Simulation summary

W(110) (bare) against a-Si₃N₄ terminated by NH₂ at 4.3 per nm² and NH at 4.3 per nm², initial uptake of MoCl5 after the inhibitor 1-hexyne (100 Pa; a full layer wherever it stays), under 10 Pa of precursor; transition-state theory on rev-vdW-DF2//r²SCAN+rVV10 (no better than guessing on published processes) (remark: this method missed its lab check on sticking probabilities; first steps on ideal surfaces, not a film's selectivity; one patch of a glass that a learned potential made; the limits are for a further step that takes 1 s or no time; the slab has a lower form; this approach missed its lab check on selectivity; uptake on Si3N4 may be too high; uptake on W(110) is rough); lower limit of log10 of the uptake rate on W(110) over that on Si3N4 (250 °C): -21.1; lower limit of log10 of the uptake rate on W(110) over that on Si3N4 (400 °C): -19.9; lower limit of log10 of the uptake rate on W(110) over that on Si3N4 (550 °C): -19.5; upper limit of log10 of the uptake rate on W(110) over that on Si3N4 (250 °C): -14.7; upper limit of log10 of the uptake rate on W(110) over that on Si3N4 (400 °C): -12.1; upper limit of log10 of the uptake rate on W(110) over that on Si3N4 (550 °C): -10.0